Ti2ZrHfO8 (No. 3) / PBE / average distance d_avg from Zr to the 6 nearest atoms 2.094 Å / average distance d_avg from Hf to the 6 nearest atoms 2.076 Å